{"compound": "(100)-oriented Sn2Pb2S3Te surface", "space_group": "P-1, triclinic", "system": "slab thickness = 13.8 Å", "method": "HSE", "remark": "doubtful: the cells may differ in a second way, such as a distortion that only some of them made, so their differences needn't come from the stated change", "calculated minimum direct band gap [eV]": 1.490}
{"compound": "(010)-oriented Al5P4As surface", "space_group": "Cm, monoclinic", "system": "slab thickness = 7.8 Å", "method": "GGA-PBEsol", "calculated minimum direct band gap [eV]": 1.410}
{"compound": "(110)-oriented half-Heusler PdZrGe surface", "system": "slab thickness = 4.3 Å", "method": "HISS", "calculated minimum direct band gap [eV]": 1.086}
{"compound": "InZnCsP2", "space_group": "C2/m, monoclinic", "method": "HISS+SOC", "calculated minimum direct band gap [eV]": 1.935, "hole effective mass (harmonic mean over directions) [m_e]": 0.677}